Computed values

Cd8S3Se5 (P3m1), Br substituting for Se (site 2 of 5), 1 in 15 / r2SCAN+rVV10 / substitution energy 0.65 eV
Cr23C6 (Fm-3m), Fe_Cr defect (12-fold site), 1 of 23 replaced / r2SCAN+rVV10 / substitution energy -0.37 eV
YSeO3F (P2_1/c), P_O defect (3-fold site), 1 of 12 replaced / HSE06 / substitution energy 4.92 eV
LaScRhSi2 (I-4m2), Sn_Si defect, 1 of 10 replaced / optPBE-vdW / substitution energy 0.61 eV